formula & space group & theory & remark & computed semilocal surface band gap [eV] \\
\hline
tetragonal Mg9Sb2PN3 & P4/mmm & a search for surface states (r2SCAN) & - & 1.02 \\
orthorhombic SbO(AsO4) & P212121 & a search for surface states (r2SCAN) & may differ on a face or cut of like energy & 1.64 \\
triclinic Ba4Ge5Si3O20 & P1 & a search for surface states (r2SCAN) & a learned potential puts a cut that couldn't be used 0.34 J/m² lower & 2.96 \\
ZnBeS2 & I-42d & a search for surface states (r2SCAN) & may differ on a face or cut of like energy & 3.51 \\
tetragonal Ag2ZnBe3Al2Te8 & P-4 & a search for surface states (r2SCAN+rVV10) & may differ on a face or cut of like energy & 1.78 \\